Computed values

Q: What does r²SCAN give for cubic cesium potassium ruthenium fluoride (Cs$_2$KRuF$_6$) [Fm-3m, #225]?
A: The field gradient Vzz (F) is 11.1 ×10²¹ V/m² and the field gradient's asymmetry (F) is 0.00.